Simulation summary

The (100) surface of PdCu3Zn2 (space group C2) was studied in r²SCAN, where its surface energy σ equals 1.21 J m-2. Sr2HfGeO6(121) surface (space group I4/m) was studied in r²SCAN, where its surface energy σ equals 1.46 J m-2. Within r²SCAN, Hf2Zr5B4N4(10-18) surface (space group P63/mmc) is found to have a surface energy σ of 2.43 J m-2. KHf2As3(01-12) surface (space group P-3m1) was studied in r²SCAN+rVV10, where its surface energy σ equals 0.76 J m-2. Within r²SCAN, the (100) surface of LaPtGa6 (space group P4/mmm) is found to have a surface energy σ of 0.97 J m-2. The (10-2) surface of InAlCl4 (space group P21/c) was studied in r²SCAN (remark: perhaps lowered by a distortion), where its surface energy σ equals 0.06 J m-2. K(110) surface (space group Im-3m) was studied in r²SCAN+rVV10, where its surface energy σ equals 0.14 J m-2. In experiments on K (bcc, Im-3m), the mean surface energy is 0.149 J/m². Sb(BF4)F4(111) surface (space group Cmcm) was studied in r²SCAN+rVV10, where its surface energy σ equals 0.11 J m-2. Within r²SCAN, CaCu2ZrO4(210) surface (space group Pbcm) is found to have a surface energy σ of 0.89 J m-2. Within r²SCAN, the (010) surface of Sr3MgTa2O9 (space group P21/c) is found to have a surface energy σ of 1.40 J m-2. Hg3Hf6N4(0001) surface (space group R-3m) was studied in r²SCAN, where its surface energy σ equals 0.88 J m-2. Within r²SCAN+U, Ge3Mo2O9(100) surface (space group P-1) is found to have a surface energy σ of 1.31 J m-2.